{"formula": "clean TiN(100)", "case": "reaction [C8H18O3P]* + Ru(tmm)(CO)3 → [C8H18O3P]Ru(tmm)(CO)2* + CO (Ru(tmm)(CO)3 = tricarbonyl(trimethylenemethane)ruthenium) at a full inhibitor layer of octylphosphonic acid (bound by OctPO3H2 → PC8H18O3* + ½ H2; 5.0 per nm²), in-plane cell area 1.78 nm², pressure of the gas 10 Pa", "xc": "transition-state theory on optB88-vdW//r²SCAN+rVV10", "remark": "not checked against measurements; from a constrained structure, not a true saddle; with estimated vibrations", "Arrhenius activation energy for reaction from the adsorbed state (250 °C) [eV]": 4.41, "base-10 logarithm of the unimolecular rate constant from the adsorbed state in s⁻¹ at 250 °C": -31.2, "log10 of the reaction probability at 250 °C": -44.6}
{"formula": "bare a-HfO₂", "case": "reaction [C6H6N]* + Ru(tmm)(CO)3 → [C6H6N]Ru(tmm)(CO)2* + CO (Ru(tmm)(CO)3 = tricarbonyl(trimethylenemethane)ruthenium) at a full inhibitor layer of aniline (bound by aniline → C6H6N* + H*; 1.7 per nm²), 1.19 nm² of surface per supercell", "xc": "rev-vdW-DF2//r²SCAN+rVV10", "remark": "not checked against measurements; an unconfirmed saddle; one patch of a glass that a learned potential made", "transition-state energy relative to the separated reactants [eV]": 1.62, "ΔE‡ (from the adsorbed state) [eV]": 2.26}
{"formula": "amorphous SiO₂ film surface with an areal OH density of 4.1/nm²", "case": "reaction [C2H3O2]* + Mo(MeCp)(CO)2(NO) → [C2H3O2]Mo(MeCp)(CO)(NO)* + CO (Mo(MeCp)(CO)2(NO) = dicarbonyl(methylcyclopentadienyl)(nitrosyl)molybdenum) at a full inhibitor layer of acetic acid (bound by AcOH + OH* → C2H3O2* + H2O; 3.4 per nm²), in-plane cell area 1.45 nm², pressure of the gas 10 Pa", "xc": "transition-state theory on optB88-vdW//r²SCAN+rVV10", "remark": "not checked against measurements; from a constrained structure, not a true saddle; one patch of a glass that a learned potential made; the slab has a lower form; with estimated vibrations", "log10 of the net turnover frequency in s⁻¹ at 150 °C, neglecting competing reactions": -8.9, "log10 of the net turnover frequency in s⁻¹ at 250 °C, neglecting competing reactions": -7.4, "log10 of the net turnover frequency in s⁻¹ at 350 °C, neglecting competing reactions": -6.4}
{"formula": "Cu(111) (clean surface)", "case": "(cyclopentadienyl)tris(dimethylamido)hafnium adsorbed on a full inhibitor layer of thiophene (bound by thiophene → C4H3S* + ½ H2; 4.7 per nm²), less one molecule per cell,, 1.48 nm² of surface per supercell", "xc": "transition-state theory on r²SCAN+rVV10", "remark": "not checked against measurements; the inhibitors move aside, over an unknown barrier; with estimated vibrations", "Arrhenius activation energy of molecular desorption at 250 °C [eV]": 0.73, "lg(A/s⁻¹) for desorption of the undissociated molecule, T = 250 °C": 19.1, "decadic logarithm of the molecular desorption rate constant in s⁻¹ at 150 °C": 10.3, "decadic logarithm of the molecular desorption rate constant in s⁻¹ at 250 °C": 12.0}